Simulation summary

At the DFT (r2SCAN) level, Rh2FeTi (No. 225) shows a cell volume per atom of 13.9 Å3/atom.